Simulation summary

crystal  symmetry  system  theory  remark  result
α-cristobalite SiO$_2$(101) surface with 4.9 single silanol groups per nm²  -  C atom (in C3H10HfNO2; bonded to 2 H, N and C) of the adsorbed product of the step O-Hf(NEtMe)2(OH)* + H2O → O-Hf(NEtMe)(OH)2* + HNEtMe (earlier: Hf(NEtMe)4 binds at O-H and loses NEtMe as HNEtMe, then H2O replaces the grafted group's NEtMe with OH, releasing HNEtMe), adsorption density 0.61 nm⁻²  PBEsol ΔSCF on r²SCAN+rVV10 geometries  its lab check passed, but had no case like this; the product may have lower forms  core-level C 1s binding energy (from the vacuum level of the adsorbate-free surface, calibrated to one measured line) 291.23 eV
a-SiCN:H with 39 at.% H (modeled as Si$_{36}$N$_{22}$C$_{28}$H$_{54}$)  -  reaction Si-CH3 + H2O → Si-OH + CH4 of one molecule with one Si-CH3 bond, one site picked for a low-lying TS, d(Si–C) = 1.86 Å, attacked Si bound to 3 N + 1 C, leaving C to 3 H + 1 Si, ∠Si–C–X = 109°, 112°, 113°  r²SCAN+rVV10  the glass is a bond-switching model  zero-point correction to the energy of the molecule beside the bond before it reacts (relative to the free gas and the empty glass) 0.05 eV; zero-point correction to the transition-state energy (relative to the free gas and the empty glass) -0.02 eV; zero-point correction to the reaction energy (from the free gas and the empty glass, with the by-product removed to the gas) 0.02 eV
bare Co(0001)  -  surface Co atom (bonded to H and 9 Co, and to S of the adsorbate; 0.2 Å above the adsorbate-free surface's top heavy atom) beside reacted MeSH (split into CH3S (on Co) and H (on Co)), coverage 1.19 per nm²  PBEsol ΔSCF on r²SCAN+rVV10 geometries  its lab check passed, but had no case like this; its calibration, in a metal, may not carry over; other products may be lower; about the mean of a spin-split line  core-level Co 2p3/2 binding energy (from the Fermi level, calibrated to one measured line) 778.20 eV
gaseous GaFI⁺  -  cation of: fluoroiodogallium  ωB97M-V//ωB97X-D3(BJ)  -  ground-state spin multiplicity 1
one rhenium atom on an unsupported 1H-phase TaS$_2$ monolayer with one sulfur vacancy on the upper side  -  where the adatom comes to rest after approaching the upper face  rev-vdW-DF2  -  Bader charge of Re -0.06 e; Hirshfeld moment of Re 0.00 μB; net spin moment 0 μB; shortest Re-S distance 2.39 Å; shortest Re-Ta distance 2.47 Å
loss of NC$_4$H$_8$ from SiH$_3$(NC$_4$H$_8$) to give SiH$_3$ in the gas phase  -  ligand: pyrrolidino  r²SCAN-D4//ωB97X-D3(BJ)  not checked against measurements  bond dissociation energy at 0 K 3.39 eV
a-Ta$_2$O$_5$ (4.7 OH/nm²)  -  reaction [C2H5O]* + Hf(NMe2)4 → NMe2* + [C2H5O]Hf(NMe2)3 (Hf(NMe2)4 = tetrakis(dimethylamido)hafnium) at a full inhibitor layer of ethanol (bound by EtOH + OH* → C2H5O* + H2O; 4.7 per nm²), 1.27 nm² surface unit cell, gas-phase pressure of 10 Pa  transition-state theory on ωB97M-V//r²SCAN+rVV10  not checked against measurements; in the adsorbed product the ligand only bridges to the surface; one patch of a glass that a learned potential made; the slab has a lower form; with estimated vibrations  log10 of the rate constant of desorption of the gaseous product in s⁻¹ (250 °C) 11.2
WSSe monolayer stacked on a WSe$_2$ monolayer in the AbA CaC configuration with its S-W-Se planes running upward  -  site order bottom to top, uppercase = anion, coherently strained layers  optB86b-vdW  not checked against measurements; sensitive to the choice of valence shells  energy relative to AbA BcB stacking 6.99 meV per unit cell; interlayer spacing between the facing atomic planes 3.130 Å
reduced-density amorphous InGaZnO$_4$ (ρ = 5.53 g cm⁻³)  -  O atom (bonded to 1 In and 2 Ga at 1.82 to 2.21 Å), pristine structure from quench run 7  LAK on r²SCAN geometries  such values missed their lab check; a learned potential made the glass  quadrupole coupling C_Q of ¹⁷O 5.12 MHz
a-InGaO (In:Ga = 1:2)  -  O atom (bonded to 3 Ga; 3.21 Å from the defect) at interstitial H (charge +1; as a hydroxyl; nearest metals Ga at 2.4 Å, Ga at 2.4 Å, Ga at 2.7 Å, Ga at 2.8 Å and Ga at 3.0 Å)  LAK on r²SCAN geometries  such values missed their lab check; a learned potential made the glass; includes a lasting rearrangement of the glass  quadrupole coupling C_Q of ¹⁷O 3.60 MHz
corundum (aluminum(III) oxide)  -  substitutional selenium impurity at the oxygen site, spin magnetic moments of 1 and 0 μB in charge states +3 and +2, respectively, metastable in charge state +3  DD-r²SCAN + one-dimensional multiphonon theory with HSE06 coupling  one charge is never the lowest (negative U); the repulsion is overstated; such values missed their lab check badly, and real capture can be far faster  direct multiphonon capture cross-section at 300 K (hole capture at charge +2) 7.7e-21 cm²
gaseous Fe(CO)4(OH2)⁻  -  doublet, in loosely held pieces, anion of: aquatetracarbonyliron  ωB97X-D3(BJ)  -  zero-point energy 1.551 eV
wurtzite gallium mononitride  P6$_3$mc  substitutional phosphorus impurity at the gallium site, charge +2, C3v symmetry, local vibrational mode: the 3rd highest of 5, mainly a stretch of N-P  DFT-r2SCAN  may lie within the host's longitudinal optical band  isotope shift of the harmonic wavenumber (¹⁵N in place of ¹⁴N at an N 1.70 Å from the defect's P) -13.9 cm-1
bilayer of α-In2Se3 (fourfold side up) on α-In2Se3 (fourfold side down) with its upper layer shifted 5/12 of the cell's long diagonal from AbBcA AcBbA stacking  -  at -2% biaxial strain, sites lettered from the bottom, anions in capitals, AbBcA BaCcB is at 1/3  r²SCAN+rVV10  not checked against measurements; a layer's own planes slip at some shifts, so it may keep its form only by symmetry  energy relative to AbBcA BaCcB stacking 9.62 meV per unit cell; interlayer spacing between the facing atomic planes 3.171 Å; electrostatic potential step (vacuum above minus below) 16.3 mV
surface reaction BHCl$_2$_ads → BHCl_ads + Cl_ads on single-crystal Cu(111)  -  -  r²SCAN+rVV10//rev-vdW-DF2  not checked against measurements  reaction energy (each species adsorbed separately) -0.22 eV
a-InGaZnO (In:Ga:Zn = 4:1:1)  -  O atom (neighbours Zn at 1.93 Å (which has 4 O), Zn at 1.95 Å (5 O), In at 2.08 Å (5 O); 2.64 Å from the defect) at interstitial H (charge -1; as H on metal; nearest metals In at 1.8 Å, In at 1.9 Å, Zn at 3.1 Å, In at 3.3 Å and Ga at 3.3 Å)  r²SCAN ΔSCF  not checked against measurements; a learned potential made the glass; usually not the lowest form at this charge; without the cell's charged background, about 0.2 eV higher per unit of positive charge  core-level O 1s binding-energy shift (relative to its element's mean in the defect-free film) -1.00 eV
amorphous Si3N4 with 4.3 NH2 and 4.3 NH per nm², carrying the product of Mo(PhEt)2 → Mo(PhEt)* + PhEt  -  H2 adsorbed, surface cell area 1.16 nm²  optB88-vdW//r²SCAN+rVV10  not checked against measurements; one patch of a glass that a learned potential made; the precursor's own reaction is doubtful; the slab has a lower form  molecular adsorption energy (negative if bound) -0.15 eV
gas-phase electron-impact dissociative ionization CHFBrI + e⁻ → H⁺ + CFBrI + 2e⁻  -  -  CCSD(T)//ωB97X-D3(BJ)  -  thermochemical threshold energy at 0 K 17.66 eV
an isolated pair of neutral Kr and Ag atoms  -  lowest electronic state found, classical scattering by the repulsive part of the potential, by centre-of-mass energy  scalar-relativistic r²SCAN  not checked against measurements  momentum-transfer cross section (at 100 eV) 4.74 Å²; momentum-transfer cross section (at 300 eV) 3.04 Å²; momentum-transfer cross section (at 1000 eV) 1.72 Å²; momentum-transfer cross section (at 3000 eV) 0.894 Å²
bare Ru(0001) facet  -  reaction EtSH → SEt* + H* (dissociative adsorption), 1.01 nm² supercell  RPBE//r²SCAN+rVV10  not checked against measurements  adsorption energy before reaction (negative if bound) -0.71 eV; reaction energy (from the separated reactants to the product) -1.99 eV
ZrRhP  Pnma  r2SCAN structure, axes b < a < c  PBEsol + Boltzmann transport with a constant relaxation time  the same calculation in r2SCAN missed its lab check on Hall coefficients for a constant mean free path; the mean Hall coefficient's sign depends on the scattering that is assumed  ordinary weak-field Hall coefficient at 295 K (negative if electron-like) (field along a) -106 ×10⁻¹⁰ m³/C; ordinary weak-field Hall coefficient at 295 K (negative if electron-like) (field along b) -52.1 ×10⁻¹⁰ m³/C; ordinary weak-field Hall coefficient at 295 K (negative if electron-like) (field along c) -21.7 ×10⁻¹⁰ m³/C; ordinary weak-field Hall coefficient at 295 K (negative if electron-like) (averaged over directions) -60.0 ×10⁻¹⁰ m³/C
an isolated pair of neutral F and Al atoms  -  lowest electronic state found  scalar-relativistic r²SCAN  -  highest occupied orbital energy (0.1 Å apart) -2.18 eV; highest occupied orbital energy (0.125 Å apart) -1.63 eV; highest occupied orbital energy (0.15 Å apart) -2.89 eV; highest occupied orbital energy (0.2 Å apart) -6.74 eV; highest occupied orbital energy (0.25 Å apart) -8.10 eV; highest occupied orbital energy (0.3 Å apart) -6.74 eV
gas-phase dissociative electron attachment e⁻ + Sn(O)Me → SnMe⁻ + O  -  -  r²SCAN-D4//ωB97X-D3(BJ)  not checked against measurements  thermochemical threshold energy at 0 K 2.91 eV
amorphous In-Ga-Zn oxide (In:Ga:Zn = 1:4:1)  -  13 non-hydroxyl O atoms (those within 4 Å of the defect) at interstitial H (charge -1; as a hydroxyl; nearest metals Ga at 2.4 Å, Ga at 2.5 Å, In at 2.6 Å, Ga at 2.7 Å and In at 2.9 Å)  DFT-r2SCAN  not checked against measurements; a learned potential made the glass; metals trap two of the electrons, and in HSE06 such forms are almost never as stable as charge +1; includes a lasting rearrangement of the glass; without the cell's charged background, about 0.2 eV higher per unit of positive charge  mean initial-state O 1s binding-energy shift (relative to the same atoms without the defect) -0.19 eV
CHCHCCCHO adsorbed on Mo(321)  -  -  optB88-vdW//rev-vdW-DF2  the same calculation in rev-vdW-DF2 missed its lab check  formation energy (against CH4(g), H2O(g) and H2(g)) 3.46 eV
mono-Cl-terminated Si(100)-(2×1) (one Cl bonded to each dimer atom)  -  etch step (*Ge)2SiCl2 + Cl(g) → (*Ge)SiCl3 + *Ge• (Cl• breaking the Si-Ge back bond, from the Si side; once the site has reacted with 1 Cl2; Ge in place of two of the site's Si neighbours), 1.18 nm² supercell  r²SCAN+rVV10  not checked against measurements; includes the strain of a crowded layer; without the halogen atom's spin-orbit coupling  adsorption energy before reaction (negative if bound) -0.38 eV
monoclinic zirconium(IV) oxide  -  substitutional ruthenium impurity at the zirconium site, spin magnetic moments of 1 and 0 μB in charge states -3 and -4, respectively, metastable in charge state -4  DFT-r2SCAN  one charge is never the lowest (negative U); it has rearranged away from the named sites; the host also self-traps holes; such energies were too low in their lab check  vertical emission energy if radiative (hole capture at charge -4) 3.23 eV
Be interstitial in hydrogenated amorphous silicon carbonitride (a-SiCN:H, 39 at.% H)  -  q = +2, average of the lowest-energy sites of the cells  DFT-r2SCAN  the glass is a bond-switching model  Bader charge of Be 1.73 e; net spin moment 0 μB
NH$_2$/NH$_3$-terminated AlN(0001), with NH$_2$ on 3/4 and NH$_3$ on 1/4 of the topmost Al atoms  -  methoxo(methyl)bis(methylcyclopentadienyl)hafnium adsorbed, surface cell area 1.00 nm²  transition-state theory on ωB97M-V//r²SCAN+rVV10  not checked against measurements; the polar slab has an unscreened field  Arrhenius activation energy of molecular desorption (250 °C) 0.83 eV; log10 of the rate constant of molecular desorption in s⁻¹ (150 °C) 8.2; log10 of the rate constant of molecular desorption in s⁻¹ (250 °C) 10.1; log10 of the rate constant of molecular desorption in s⁻¹ (350 °C) 11.4; log10 of the rate constant of molecular desorption in s⁻¹ (450 °C) 12.3
gas-phase reaction TaMe5 + HF → TaMe4F + CH4  -  -  transition-state theory on PBE0-D3(BJ)  not checked against measurements; the reactants first form a complex; the barrier from the reactants' complex may be much higher  log10 of the rate per molecule in s⁻¹ under 100 Pa of the co-reactant (200 °C) 3.4; log10 of the rate per molecule in s⁻¹ under 100 Pa of the co-reactant (300 °C) 3.3; log10 of the rate per molecule in s⁻¹ under 100 Pa of the co-reactant (400 °C) 3.3
reaction NbI5(g) + Si2Cl6(g) + 11/2 H2(g) → NbSi2(s) + 6 HCl(g) + 5 HI(g)  -  -  r²SCAN+rVV10//rev-vdW-DF2  this method missed its lab check, putting depositions too far uphill  electronic reaction energy 6.40 eV; reaction free energy with each gas at 1 bar (200 °C) 3.70 eV; reaction free energy with each gas at 1 bar (300 °C) 3.17 eV; reaction free energy with each gas at 1 bar (400 °C) 2.66 eV
bixbyite diindium trioxide  -  lithium in an interstitial position, charge state +1  DFT-PBEsol  -  distance from Li to O (the 5th to 6th nearest O) 2.65 Å; stretching force constant between Li and O (the 5th to 6th nearest O) -0.7 eV/Å²; distance from Li to In (the 2nd to 5th nearest In) 2.67 Å; stretching force constant between Li and In (the 2nd to 5th nearest In) 2.6 eV/Å²